Simulation summary

Calculations on the V_Al–Br complex in cobalt aluminide in Pm-3m, cubic with PBEsol on rescaled r²SCAN geometries (remark: not checked against measurements; run without spin, though r2SCAN would give the crystal moments; the small cell strains the interstitial, raising its energy) yield a log10 of the vacancies per host atom needed to trap half of the Br (100 °C) of -102.5, a log10 of the vacancies per host atom needed to trap half of the Br (400 °C) of -57.1 and a log10 of the vacancies per host atom needed to trap half of the Br (800 °C) of -36.0.

With PBEsol on rescaled r²SCAN geometries, we obtain for the V_Si–Br complex in pentatitanium trisilicide in P63/mcm, hexagonal (remark: not checked against measurements) a log10 of the vacancies per host atom needed to trap half of the Br (100 °C) of -27.4, a log10 of the vacancies per host atom needed to trap half of the Br (400 °C) of -15.8 and a log10 of the vacancies per host atom needed to trap half of the Br (800 °C) of -10.4.

With r²SCAN+rVV10 on rescaled r²SCAN geometries, we obtain for the V_N–Br complex in zirconium nitride in Fm-3m, cubic (remark: not checked against measurements; the small cell strains the interstitial, raising its energy) a log10 of the vacancies per host atom needed to trap half of the Br (100 °C) of -80.4, a log10 of the vacancies per host atom needed to trap half of the Br (400 °C) of -44.3 and a log10 of the vacancies per host atom needed to trap half of the Br (800 °C) of -27.6.

With RPBE on rescaled r²SCAN geometries, we obtain for the V_N–Br complex in molybdenum mononitride in Pnma, orthorhombic (remark: not checked against measurements; the small cell strains the interstitial, raising its energy) a log10 of the vacancies per host atom needed to trap half of the Br (100 °C) of -48.4, a log10 of the vacancies per host atom needed to trap half of the Br (400 °C) of -26.8 and a log10 of the vacancies per host atom needed to trap half of the Br (800 °C) of -16.8.